DFT (r2SCAN) run on FeCo3 in P4/mmm finished: largest atomic moment = 2.99 μB, magnetisation = 2.23 T, size of the spin polarisation at Fermi level = 69 %, lead of parallel spins over the best other order = 150 meV per magnetic atom
r2SCAN+U run on MnFe2TcO6 in R3 finished: largest atomic moment = 4.03 μB, magnetisation = 0.22 T, lead of parallel spins over the best other order = -233 meV per magnetic atom
DFT (r2SCAN) run on CsOsO4 in I41/a (remark: the magnetic order is undecided) finished: largest atomic moment = 0.32 μB, magnetisation = 0.09 T, lead of parallel spins over the best other order = 0.0 meV per magnetic atom
DFT (r2SCAN) run on Ti2TcO6 in C2/m finished: largest atomic moment = 1.55 μB, magnetisation = 0.00 T, lead of parallel spins over the best other order = -75 meV per magnetic atom
DFT (r2SCAN) run on CrIrSi2 in P21/m finished: largest atomic moment = 2.16 μB, magnetisation = 0.00 T, size of the spin polarisation at Fermi level = 0.00 %, lead of parallel spins over the best other order = -107 meV per magnetic atom
r2SCAN+rVV10 run on Mg2CoSe3 in Cmc21 finished: largest atomic moment = 2.38 μB, magnetisation = 0.00 T, lead of parallel spins over the best other order = -37 meV per magnetic atom
DFT (r2SCAN) run on CaMgFeTe3 in P1 finished: largest atomic moment = 3.07 μB, magnetisation = 0.00 T, lead of parallel spins over the best other order = -162 meV per magnetic atom
DFT (r2SCAN) run on CaGa2WTe6 in P-31m finished: largest atomic moment = 1.08 μB, magnetisation = 0.00 T, size of the spin polarisation at Fermi level = 0.00 %, lead of parallel spins over the best other order = -57 meV per magnetic atom
r2SCAN+U+rVV10 run on NiSb3O6 in P-3 finished: largest atomic moment = 1.70 μB, magnetisation = 0.00 T, lead of parallel spins over the best other order = -12 meV per magnetic atom
hybrid DFT (HSE06) run on CeReCl7 in P42/mmc finished: largest atomic moment = 1.82 μB, magnetisation = 0.00 T
DFT (r2SCAN) run on ZnFe2GeN4 in I212121 finished: largest atomic moment = 3.29 μB, magnetisation = 0.00 T
DFT (r2SCAN) run on Sr8Ti7VN16 in P4mm finished: largest atomic moment = 0.55 μB, magnetisation = 0.00 T, size of the spin polarisation at Fermi level = 0.00 %, lead of parallel spins over the best other order = -35 meV per magnetic atom
r2SCAN+U run on CrNbO4 in I41md finished: largest atomic moment = 2.41 μB, magnetisation = 0.00 T, lead of parallel spins over the best other order = -1 meV per magnetic atom
r2SCAN+U+rVV10 run on Co2ZrNbF12 in R-3 (remark: the magnetic order is undecided) finished: largest atomic moment = 2.63 μB, magnetisation = 0.00 T, lead of parallel spins over the best other order = 0.0 meV per magnetic atom
DFT (r2SCAN) run on MnNbN in P4/nmm finished: largest atomic moment = 2.85 μB, magnetisation = 0.00 T, size of the spin polarisation at Fermi level = 0.00 %, lead of parallel spins over the best other order = -138 meV per magnetic atom
DFT (r2SCAN) run on Ba6ScTaTc4O18 in P63mc finished: largest atomic moment = 1.53 μB, magnetisation = 0.00 T, lead of parallel spins over the best other order = -241.2 meV per magnetic atom